Simulation summary

## Y4MoAl3 (I4/mmm), on the lattice of Sc4MoAl3
r2SCAN results
mean distance to the closest neighbouring atom: 2.902 Å
average of the 14 shortest interatomic distances from the Y site: 3.109 Å

## SnHg2GeAs4 (I-4), at the lattice parameters of Cd2SnGeAs4
r2SCAN results
mean distance to the closest neighbouring atom: 2.523 Å
average of the 4 shortest interatomic distances from the Hg site: 2.650 Å

## Al4NP2As (R3m), on the lattice of Ga4NP2As
r2SCAN results
mean distance to the closest neighbouring atom: 2.208 Å
mean first-shell distance at the Al site: 2.280 Å

## InRh2Zn (Fm-3m), at the lattice parameters of LiRh2In
r2SCAN results
mean distance to the closest neighbouring atom: 2.676 Å
average of the 8 shortest interatomic distances from the Zn site: 2.676 Å

## Al3GaBAs5 (R3m), biaxially strained by -2.25% in the (0001) plane, cell otherwise fixed
HSE06 results
mean distance to the closest neighbouring atom: 2.306 Å
distance from gallium to the closest atom in its first coordination shell: 2.376 Å
maximum first-shell Ga–neighbour separation r_max: 2.418 Å

## ZnLa2Ca (P4/mmm), biaxially strained by +1.6% in the (100) plane, cell otherwise fixed
r2SCAN results
mean distance to the closest neighbouring atom: 3.377 Å
distance from zinc to the closest atom in its first coordination shell: 3.213 Å
maximum first-shell Zn–neighbour separation r_max: 3.213 Å

## GaB2 (P6/mmm), on the lattice of AlB2
PBEsol results
mean distance to the closest neighbouring atom: 1.947 Å
average of the 12 shortest interatomic distances from the Ga site: 2.378 Å

## AgCuBr6 (P312)
r2SCAN results
mean distance to the closest neighbouring atom: 2.521 Å
lattice parameter a: 6.248 Å
c-axis lattice parameter: 6.050 Å
average of the 2 shortest interatomic distances from the Br site: 2.590 Å

## PdCoSi (F-43m), at the lattice parameters of IrPdSi
r2SCAN results
mean distance to the closest neighbouring atom: 2.437 Å
average of the 4 shortest interatomic distances from the Co site: 2.437 Å

## Ba2SrW2O9 (R-3m), +1.12% shear strain between [1-100] and [0001]
r2SCAN results
mean distance to the closest neighbouring atom: 2.076 Å
distance from barium to the closest atom in its first coordination shell: 2.800 Å
maximum first-shell Ba–neighbour separation r_max: 3.040 Å

## RbCsSe2 (Pmc21), at the lattice parameters of CsRbTe2
r2SCAN results
mean distance to the closest neighbouring atom: 3.004 Å
mean first-shell distance at the Se site: 2.433 Å

## InCuY (P63/mmc), at the lattice parameters of ScCuIn
PBEsol results
mean distance to the closest neighbouring atom: 2.733 Å
average of the 14 shortest interatomic distances from the Y site: 3.040 Å

## AlGa3N2As2 (Cm), at the lattice parameters of Ga3AlN2P2
r2SCAN results
mean distance to the closest neighbouring atom: 2.050 Å
average of the 4 shortest interatomic distances from the As site: 2.325 Å

## ZnHg2Cd2S5 (R3m), biaxially strained by +1.5% in the (0001) plane, cell otherwise fixed
HSE06 results
mean distance to the closest neighbouring atom: 2.514 Å
distance from sulfur to the closest atom in its first coordination shell: 2.355 Å
maximum first-shell S–neighbour separation r_max: 2.570 Å

## Mn7Co (Fm-3m), at the lattice parameters of CoNi7
PBEsol results
mean distance to the closest neighbouring atom: 2.449 Å
average of the 12 shortest interatomic distances from the Mn site: 2.449 Å

## LiInSe2 (I-42d), on the lattice of LiGaSe2
r2SCAN results
mean distance to the closest neighbouring atom: 2.447 Å
average of the 4 shortest interatomic distances from the In site: 2.546 Å